Simulation summary

| compound | case | theory | remark | overall reaction energy, separated reactants to separated products [eV] |
|---|---|---|---|---|
| bare Mo(110) | reaction [C4H9S]* + HfCl4 → Cl* + [C4H9S]HfCl3* at a full inhibitor layer of butanethiol (bound by BuSH → C4H9S* + ½ H2; 5.9 per nm²), less one molecule per cell,, 1.54 nm² cell | r2SCAN+rVV10 | not checked against measurements; the separated products may be too high | 1.24 |